DFT results

Within PBEsol, wurtzite InP (P63mc) (-3% biaxial strain in the (11-20) plane, other dimensions held) is found to have a mean nearest-neighbour (NN) spacing of 2.487 Å, a shortest P nearest-neighbour distance of 2.487 Å and a distance from P to its farthest first-shell neighbor of 2.496 Å.
Within PBEsol, Pt$_2$InSb (Pmn2$_1$) (at the lattice parameters of Pt$_2$InAs) is found to have a mean nearest-neighbour (NN) spacing of 2.635 Å and a ⟨d$_{NN}$⟩ (Sb site, 6-fold coordination) of 2.658 Å.
cubic perovskite SrTiO$_3$ ((001) plane strained biaxially by +1%, remaining dimensions unchanged) was studied in PBE, where its mean nearest-neighbour (NN) spacing equals 2.145 Å, its shortest O nearest-neighbour distance equals 1.971 Å and its distance from O to its farthest first-shell neighbor equals 1.990 Å.
Nb2ZrN3 (P2/m) (on the lattice of Hf2ZrN3) was studied in r2SCAN, where its mean nearest-neighbour (NN) spacing equals 2.244 Å and its ⟨d$_{NN}$⟩ (Nb site, 6-fold coordination) equals 2.265 Å.
monoclinic TaPtSe4 (P2/m, monoclinic) (on the lattice of VPtSe4) was studied in PBE+D3(BJ), where its mean nearest-neighbour (NN) spacing equals 2.541 Å and its ⟨d$_{NN}$⟩ (Ta site, 6-fold coordination) equals 2.573 Å.
InAlPAs (R3m) (shear strain of +4.5% between the [1-100] and [0001] directions) was studied in PBE, where its mean nearest-neighbour (NN) spacing equals 2.495 Å, its shortest P nearest-neighbour distance equals 2.466 Å and its distance from P to its farthest first-shell neighbor equals 2.580 Å.
WMoN (R3m) (at the lattice parameters of TaMoN) was studied in PBE, where its mean nearest-neighbour (NN) spacing equals 2.194 Å and its ⟨d$_{NN}$⟩ (W site, 3-fold coordination) equals 2.192 Å.
A sheet of Ga2Te3 was studied in PBEsol, where its mean nearest-neighbour (NN) spacing equals 2.750 Å, its distance between the outermost atomic planes equals 6.681 Å, its cell parameter a equals 3.940 Å and its ⟨d$_{NN}$⟩ (Ga site, 6-fold coordination) equals 2.828 Å.
cubic Fe$_3$O$_4$ ((001) plane strained biaxially by +1.6%, remaining dimensions unchanged) was studied in PBEsol, where its mean nearest-neighbour (NN) spacing equals 1.924 Å, its shortest O nearest-neighbour distance equals 1.878 Å and its distance from O to its farthest first-shell neighbor equals 2.060 Å.
Within PBEsol, BeCd$_2$PbSe$_4$ (Pmm2) (at the lattice parameters of BeCd$_2$HgSe$_4$) is found to have a mean nearest-neighbour (NN) spacing of 2.417 Å and a ⟨d$_{NN}$⟩ (Pb site, 4-fold coordination) of 2.842 Å.
Ga4P3Sb (Amm2) (on the lattice of In4P3Sb) was studied in PBE, where its mean nearest-neighbour (NN) spacing equals 2.590 Å and its ⟨d$_{NN}$⟩ (Ga site, 4-fold coordination) equals 2.657 Å.
Within LDA, a nanosheet of ordered W$_{0.5}$Mo$_{0.5}$Se$_2$ is found to have a mean nearest-neighbour (NN) spacing of 2.508 Å, a distance between the outermost atomic planes of 3.330 Å, a cell parameter a of 3.252 Å, a b-axis length of 5.633 Å and a ⟨d$_{NN}$⟩ (Se site, 3-fold coordination) of 2.509 Å.